First-principles data

| Crystal | Symmetry | Theory | Result |
|---|---|---|---|
| orthorhombic YScSb2 (yttrium scandium antimonide) | Pmmn | r2SCAN+rVV10 | states at the Fermi level 0.14 per eV per atom |
| orthorhombic BaSr2Al2Sn2 intermetallic | Immm | r2SCAN | electrons per atom (filled shells, Ba 5p) 6.0; band centre from the Fermi level (filled shells, Ba 5p) -13.68 eV; electrons per atom (filled shells, Al 3p) 2.6; band centre from the Fermi level (filled shells, Al 3p) -2.29 eV; electrons per atom (filled shells, Sn 5s) 1.5; band centre from the Fermi level (filled shells, Sn 5s) -7.29 eV |